- La2Zn6Ge3 in P-62m, Al on the Zn site (Al_Zn) (7-fold site), 1 in 18: BEEF-vdW density of states within about 0.4 eV of the Fermi level 0.255 states/eV per atom
- AcCN2F in P21/m: r²SCAN+SOC (remark: doubtful: it includes the strain energy of another functional's geometry) formation energy -1.95 eV/atom
- In5GaP4As2 in P3m1, neutral As-on-P antisite (site 1 of 4), 36-atom cell: DFT-HSE06 theoretical widest gap near the Fermi level 0.937 eV, theoretical gap between filled and empty levels 0.937 eV
- ZrTi6Sb6(10-11) surface in P6/mmm, 4.3 Å film: DFT-PBEsol surface energy 1.23 J/m2
- Ba3Ga2Si4 in C2/m: DFT-r2SCAN shortest distance between two atoms 2.381 Å
- NbZn2Ga in P4/mmm, neutral missing Nb atom (V_Nb), 32-atom cell: DFT-HSE06 density of states within about 0.4 eV of the Fermi level 0.157 states/eV per atom
- 2H-VSe2 in P63/mmc, sheet, 3 layers: HSE06+D3(BJ) magnetic moment 0.33 μB/atom
- RuNi2Cu2Al5(110) surface in P4/mmm, 4.2 Å film: DFT-HSE06 work function 4.72 eV
- CrAu12In3 in P4/mmm, neutral missing In atom (V_In) (site 1 of 2), 32-atom cell: r²SCAN+rVV10 density of states within about 0.4 eV of the Fermi level 0.341 states/eV per atom, spin polarisation near the Fermi level -1.56 %, largest spin moment on one atom 4.023 μB
- CrRh in P4/mmm: DFT (LDA) density of states within about 0.2 eV of the Fermi level 0.917 states/eV per atom, mean Fermi velocity 4.223 10⁵ m/s
- C2N2H5Cl in Cmc21, isolated sheet, 1 layer: rVV10 electron effective mass 4.80 m_e
- ScAl2Si in I-4m2, neutral Al vacancy (site 2 of 2), 36-atom cell: DFT-PBEsol density of states within about 0.4 eV of the Fermi level 0.430 states/eV per atom
- Hf4ZrSe8Te2 in P3m1, neutral Te on the Se site (Te_Se) (site 3 of 8), 45-atom cell, from the pure elements: PET-MAD-S 1.6 (machine-learned potential) (remark: doubtful: it includes the strain energy of another functional's geometry) formation energy 0.84 eV
- LiIn5S4Se4 in P-42m: DFT-HSE06 volume 27.1 Å³/atom
- O1-nickel(IV) oxide in P-3m1, Zn on the Ni site (Zn_Ni), 11.1% Zn: DFT (LDA) net spin moment of the cell 2 μB, largest spin moment on one atom 0.241 μB
- NpCuPO in P4/nmm: DFT-r2SCAN density of states within about 0.4 eV of the Fermi level 0.493 states/eV per atom, spin polarisation near the Fermi level 87.78 %, largest spin moment on one atom 3.165 μB
- clinopyroxene SrCoGe2O6(001) surface, 5.3 Å film: DFT-r2SCAN (remark: doubtful: the result may have an error that comes from the set-up or the analysis) largest spin moment on one atom 2.575 μB
- CaIrGa3 in I4mm: DFT-PBEsol density of states within about 0.2 eV of the Fermi level 0.475 states/eV per atom, shear modulus (Hill average) 25.03 GPa, Young's modulus (Hill average) 68.11 GPa, elastic constant C11 107.6 GPa, elastic constant C12 47.90 GPa, elastic constant C13 78.21 GPa
- Ba2Pt3AgSn4 in P-4m2, Zn on the Sn site (Zn_Sn) (site 1 of 3), 1 in 16: DFT-PBEsol density of states within about 0.4 eV of the Fermi level 0.516 states/eV per atom
- CsPdBr3(010) surface in C2/m, 10.7 Å film: HSE12+SOC theoretical smallest direct gap 3.313 eV
- InAlSb2(11-20) surface in R3m, 9.0 Å film: DFT-r2SCAN surface energy 0.51 J/m2
- BaCuZn2 in R-3m, neutral C interstitial (C_i), 32-atom cell: DFT-r2SCAN largest shift of a host atom 0.402 Å
- Be3HgS4 in P-43m: DFT-PBEsol bulk modulus 86 GPa
- YVGe(100) surface in P4/nmm, 3.9 Å film: DFT-PBEsol density of states within about 0.2 eV of the Fermi level 1.197 states/eV per atom, spin polarisation near the Fermi level -18.43 %, largest spin moment on one atom 0.189 μB